First-principles data

F-terminated Si(100)-(2×1), one F per dimer atom, etch step F(g) → F (on the site's own Si), with the surface's Ge-Si (the named bond) parted (the first reaction of F• near the Si-Ge back bond of (*Ge)2(*SiF)SiF; Ge in place of two of the site's Si neighbours), surface area of 1.18 nm² per cell by r²SCAN+rVV10 (remark: the etchant has already bound at the start; the saddle may be that of another motion) -> interatomic Si-F distance in the activated complex (bond made by the reaction) 2.46 Å, lower bound on the imaginary frequency of the transition state 111 cm⁻¹
low-cristobalite SiO$_2$(101) carrying 4.9 single silanol (≡Si–OH) sites per nm², etch step (*CH2)SiF(CH3)2 + HF(g) → *CH3 + SiF2(CH3)2(g) (HF breaking the last Si-C back bond), simulation cell of 1.63 nm² by r²SCAN+rVV10 -> Si-F distance at the transition state (a bond that the reaction forms) 1.90 Å, C-H distance at the transition state (a bond that the reaction forms) 1.30 Å, fluorine–hydrogen separation in the transition state for the bond that breaks 1.24 Å, silicon–carbon separation in the transition state for the bond that breaks 2.11 Å, lower bound on the imaginary frequency of the transition state 765 cm⁻¹
bare Ta(110), reaction F* + SiF3* → SiF4 (ligand's removal by a reducing agent's fragment; following SiF4 → SiF3* + F*; the grafted Si is bonded to three Ta of the surface), 1.23 nm² cell by r²SCAN+rVV10 -> R(Si-F) in the transition-state geometry, new bond 1.90 Å, TS bond length r(Si–Ta), shortest of 3 bonds broken in the reaction 2.63 Å, TS bond length r(Si–Ta), longest of 3 bonds broken in the reaction 3.12 Å, TS bond length r(F–Ta), shortest of 5 bonds broken in the reaction 2.08 Å, TS bond length r(F–Ta), longest of 5 bonds broken in the reaction 3.96 Å, lower bound on the imaginary frequency of the transition state 99 cm⁻¹
bare Cu(111), reaction F* + SiF3* → SiF4 (ligand's removal by a reducing agent's fragment; following SiF4 → SiF3* + F*; the grafted Si is bonded to two Cu of the surface), 0.88 nm² cell by r²SCAN+rVV10 -> R(Si-F) in the transition-state geometry, new bond 2.11 Å, TS bond length of the shorter of the two Si–Cu bonds that are cleaved 2.93 Å, transition-state interatomic distance of the Si–Cu bond broken in the reaction, larger of two values 4.99 Å, TS bond length r(F–Cu), shortest of 3 bonds broken in the reaction 2.09 Å, TS bond length r(F–Cu), longest of 3 bonds broken in the reaction 2.57 Å, lower bound on the imaginary frequency of the transition state 155 cm⁻¹